Calculated properties

MgCd4Se5 (R3m), -1.2% biaxial strain in the (0001) plane by HISS => calculated minimum direct energy gap 2.144 eV, elastic strain energy 2.389 meV/atom, mean biaxial stress (tension positive) -1.148 GPa